{"compound": "monoclinic Li8Ge2SO7", "space_group": "No. 6", "method": "DFT-PBE", "O–neighbour distance averaged over the 5 closest atoms [angstrom]": 1.988, "S–neighbour distance averaged over the 5 closest atoms [angstrom]": 2.298}